Calculated properties

HfNbC2 in R-3m was studied in r²SCAN, where its elastic shear modulus equals 208 GPa and its elastic modulus (E) equals 500 GPa.
Within r²SCAN, monoclinic V6C5 in C2/m, monoclinic is found to have a K0 of 248 GPa.